{"formula": "short-circuited IrO2(100)/HfO2(001)/IrO2(100) capacitor with O-terminated electrodes and monoclinic P21/c HfO2", "case": "8 cation planes thick, clamped to the polar phase's lattice, twofold axis a along the polar phase's long axis, rutile IrO2 strained to fit the film, abrupt single-domain model", "xc": "r²SCAN+rVV10", "remark": "not checked against measurements; the electrode is strained by up to 5.1%; an electrode reconstructed", "out-of-plane polarization Pz of the film's central structure, evaluated at zero field with cubic fluorite as the reference [μC cm⁻²]": 1.3, "D-field in the middle of the film [μC cm⁻²]": 2.0, "relative change in out-of-plane lattice spacing from bulk to film center at the same in-plane lattice [%]": 0.4}
{"formula": "a shorted capacitor of polar (Pca21) Hf0.5Zr0.5O2 (001) between O-ended IrO2(100) electrodes", "case": "8 cation planes thick, ordered alloy, rutile IrO2 strained to fit the film, abrupt single-domain model, polarization counted from cubic fluorite, with 1/2 O removed for each outermost cation at its top interface, polarized toward the top interface", "xc": "r²SCAN+rVV10", "remark": "not checked against measurements; an electrode reconstructed; the film became distorted at an interface", "out-of-plane polarization Pz of the film's central structure, evaluated at zero field with cubic fluorite as the reference [μC cm⁻²]": 32.0, "D-field in the middle of the film [μC cm⁻²]": 27.1, "relative change in out-of-plane lattice spacing from bulk to film center at the same in-plane lattice [%]": 0.5}
{"formula": "wurtzite-structured Zn0.67Mg0.33O(0001) thin film with hafnium (0001) top and bottom electrodes shorted together", "case": "single-domain film of 8 cation layers, zigzag-chain ordering of the minority cation, hcp Hf coherently strained to the film", "xc": "r²SCAN+rVV10", "remark": "not checked against measurements; an interface reacted; a band edge is near the Fermi level in r2SCAN+rVV10, so carriers may spill into the film", "out-of-plane polarization Pz of the film's central structure, evaluated at zero field with the nonpolar layered hexagonal phase as the reference [μC cm⁻²]": 83.0, "D-field in the middle of the film [μC cm⁻²]": 83.5}
{"formula": "a shorted capacitor of polar (Pca21) ZrO2 (001) between W(110) electrodes", "case": "8 cation planes thick, bcc W strained to fit the film, abrupt single-domain model, polarization counted from cubic fluorite, with 1/2 N added for each outermost cation at its top interface, polarized away from the top interface", "xc": "r²SCAN+rVV10", "remark": "not checked against measurements", "out-of-plane polarization Pz of the film's central structure, evaluated at zero field with cubic fluorite as the reference [μC cm⁻²]": 58.0, "D-field in the middle of the film [μC cm⁻²]": 59.1, "relative change in out-of-plane lattice spacing from bulk to film center at the same in-plane lattice [%]": -0.3, "mean cation–anion relative polar displacement along the plane normal in the bulk [Å]": 0.29}
{"formula": "shorted metal-ferroelectric-metal structure of Pca2_1 HfO2(111) with Ru(0001) as top and bottom electrodes", "case": "6 cation planes thick, hcp Ru strained to fit the film, abrupt single-domain model, polarization counted from cubic fluorite, with 1/2 O removed and 1/2 F added for each outermost cation at its top interface, polarized away from the top interface", "xc": "r²SCAN+rVV10", "remark": "not checked against measurements", "out-of-plane polarization Pz of the film's central structure, evaluated at zero field with cubic fluorite as the reference [μC cm⁻²]": 36.2, "D-field in the middle of the film [μC cm⁻²]": 37.6, "relative change in out-of-plane lattice spacing from bulk to film center at the same in-plane lattice [%]": 0.0, "mean cation–anion relative polar displacement along the plane normal in the bulk [Å]": 0.17}
{"formula": "a shorted capacitor of polar (Pca21) Hf0.5Zr0.5O2 (001) between Mo(110) electrodes", "case": "8 cation planes thick, ordered alloy, bcc Mo strained to fit the film, abrupt single-domain model, polarization counted from cubic fluorite, with Ta in place of the metal of the electrode's first plane at its top interface, polarized toward the top interface", "xc": "r²SCAN+rVV10", "remark": "not checked against measurements", "out-of-plane polarization Pz of the film's central structure, evaluated at zero field with cubic fluorite as the reference [μC cm⁻²]": 51.4, "D-field in the middle of the film [μC cm⁻²]": 50.5, "relative change in out-of-plane lattice spacing from bulk to film center at the same in-plane lattice [%]": 0.0, "mean cation–anion relative polar displacement along the plane normal in the bulk [Å]": 0.29}
{"formula": "short-circuited capacitor of tetragonal P4mm PbTiO3 (001) between a SrO-terminated SrRuO3(001) bottom electrode and a SrO-terminated SrMoO3(001) top electrode", "case": "17 cation planes thick, ending in TiO2, cubic perovskite SrRuO3 and cubic perovskite SrMoO3 strained to fit the film, abrupt single-domain model, polarized away from the top interface", "xc": "r²SCAN+rVV10", "remark": "not checked against measurements; carriers spilled into the film in r2SCAN+rVV10, so barriers and fields reflect a pinned band edge, not the interface", "zero-field polarization Pz of the local structure in the middle of the film [μC cm⁻²]": 71.5, "D-field in the middle of the film [μC cm⁻²]": 69.3}
{"formula": "w-Al0.86B0.14N(0001) parallel-plate capacitor (MoSi2(110) plates, shorted, V = 0)", "case": "8 cation planes thick, ordered alloy with zigzag chains of the rarer cation, tetragonal MoSi2 strained to fit the film, abrupt single-domain model", "xc": "r²SCAN+rVV10", "remark": "not checked against measurements; an electrode reconstructed", "out-of-plane polarization Pz of the film's central structure, evaluated at zero field with the nonpolar layered hexagonal phase as the reference [μC cm⁻²]": 137.7, "D-field in the middle of the film [μC cm⁻²]": 136.7, "relative change in out-of-plane lattice spacing from bulk to film center at the same in-plane lattice [%]": 0.0}
{"formula": "a shorted capacitor of wurtzite AlN (0001) between Pt(111) electrodes", "case": "8 cation planes thick, fcc Pt strained to fit the film, abrupt single-domain model, with 1/3 N added for each outermost cation at its top interface, polarized toward the top interface", "xc": "r²SCAN+rVV10", "remark": "not checked against measurements; an electrode reconstructed", "out-of-plane polarization Pz of the film's central structure, evaluated at zero field with the nonpolar layered hexagonal phase as the reference [μC cm⁻²]": 133.8, "D-field in the middle of the film [μC cm⁻²]": 132.7, "relative change in out-of-plane lattice spacing from bulk to film center at the same in-plane lattice [%]": -0.1}
{"formula": "polar Pca2_1 Hf0.5Zr0.5O2(001) slab between the N faces of two TiN(111) electrodes shorted together", "case": "film: 8 cation layers of ordered alloy, electrodes: rock-salt TiN strained to film, model: abrupt and single-domain, P reference: cubic fluorite, top interface: 1/2 O added per outermost cation, P direction: toward top", "xc": "r²SCAN+rVV10", "remark": "not checked against measurements; an electrode reconstructed", "out-of-plane polarization Pz of the film's central structure, evaluated at zero field with cubic fluorite as the reference [μC cm⁻²]": 58.2, "D-field in the middle of the film [μC cm⁻²]": 59.3, "relative change in out-of-plane lattice spacing from bulk to film center at the same in-plane lattice [%]": -0.2}